First-principles data

orthorhombic Ba2LaCu3O7, N_O center (site 2 of 4), 14.3% N / RPBE / density of states within about 0.4 eV of the Fermi level: 0.430 states/eV per atom
Al5P3As2 (R3m), Ge substituting for As (site 1 of 2), 1 in 8 / PBEsol / lattice constant a: 3.919 Å / lattice constant c: 48.41 Å / mean distance from the doped site to its 4 nearest neighbours: 2.456 Å / change in volume per atom: 0.187 %
In3Ga2P4As (R3m), (11-20) surface, 4.1 Å film / PBE / surface energy: 0.45 J/m2
TiNb3Co8 (P-4m2), Vac_Nb[0] center (next to 12 Co and 4 Nb), 24-atom cell / PBEsol / mean outward shift of the defect site's first shell of neighbours: -0.044 Å / largest shift of a host atom: 0.287 Å